crystal  space group  system  functional  remark  result
the gas-phase protolysis PtCl2(CO)2 + N2H4 → Pt(NH2NH)Cl(CO)2 + HCl  -  -  ωB97X-D3(BJ)  -  Pt-N distance (new bond in the first product) 1.97 Å; Pt-N Mayer bond order (new bond in the first product) 0.87; Hirshfeld charge on the Pt in the first product 0.33 e; H-Cl distance (new bond in the second product) 1.28 Å; H-Cl Mayer bond order (new bond in the second product) 0.99
beta-trisilicon tetranitride  P63/m, No. 176  As_N, charge +1, spin 1/2, on the N site with 3 Si at a mean 1.73 Å, about C3h symmetry, nucleus: Si with 4 N at 1.72 to 1.74 Å, 3.98 Å from the atom with the most spin, mean of 6 alike  PBEsol on HSE06 geometries  this charge is never the stable one  net spin on the atom (in its Voronoi cell) 0.000 electrons
Ca/Hf co-substituted wurtzite Al0.67Sc0.33N with cation-site fractions of 2.08% Ca and 2.08% Hf  -  zero stress, one Al30Sc16HfCaN48 special quasirandom structure (SQS)  DFT (PBEsol)  not checked against measurements  lattice constant a 3.296 Å; lattice constant c 4.974 Å
amorphous SiBCN with 8% H (modelled as Si28B24N54C8H10)  -  reaction Si-N + H2O → Si-OH + H-N of one molecule with one Si-N bond, mean over 3 typical bonds  PBE0-D3(BJ) on r2SCAN+rVV10 geometries  the same calculation in r2SCAN+rVV10 missed its lab check on reaction energies; the glass is a bond-switching model; this glass's gap and easiest reactions may be those of defects; many such bonds gave no path; at some sites the attacked bond doesn't fully break  reaction energy (from the free gas and the empty glass, negative if favourable) 0.73 eV
gas-phase reaction PMe2(nPr) → PMe2 + nPr  -  -  a collision-limit estimate on ωB97M(2)//PBE0-D3(BJ)  not checked against measurements  log10 of an upper bound on the high-pressure rate constant in s⁻¹ (200 °C) -14.0; log10 of an upper bound on the high-pressure rate constant in s⁻¹ (300 °C) -8.0; log10 of an upper bound on the high-pressure rate constant in s⁻¹ (400 °C) -3.9
In-Ga-Zn oxide (amorphous, 2:1:1 metal atomic ratio)  -  O atom (bonded to 2 In and 1 Ga; to 2 In, 1 Ga and 1 Zn without the defect; 4.00 Å from the defect) at an O vacancy holding one H (charge +1; as H on metal; the missing O was bonded to 3 In and 1 Zn; nearest metals In at 1.9 Å, In at 2.2 Å, In at 2.3 Å, Ga at 3.5 Å and Zn at 3.5 Å)  LAK on r2SCAN geometries  such values missed their lab check; a learned potential made the glass; includes a lasting rearrangement of the glass; the sign means little, as η is near 1  quadrupole coupling C_Q of ¹⁷O -2.96 MHz
amorphous InGaZnO4 (cooled at 3 K/ps)  -  O atom (bonded to 3 In and 1 Ga; 3.26 Å from the defect) at interstitial H (charge +1; as a hydroxyl; nearest metals Zn at 2.3 Å, In at 2.7 Å, In at 2.7 Å, In at 2.8 Å and Zn at 3.0 Å)  r2SCAN meta-GGA  such values missed their lab check; a learned potential made the glass  quadrupole coupling C_Q of ¹⁷O -2.97 MHz; field-gradient asymmetry η 0.27
N on O's site in amorphous In-Ga-Zn oxide (In:Ga:Zn = 1:1:2)  -  at an O site originally bonded to Ga at 1.90 Å, Zn at 2.08 Å, In at 2.09 Å, Zn at 2.25 Å, Fermi level at the conduction band minimum, against ½N2 and ½O2  HISS  a learned potential made the glass; not checked against measurements, and a related check on crystals missed; a single hole may be bound too weakly; one site in one model  formation energy (charge 0) 4.90 eV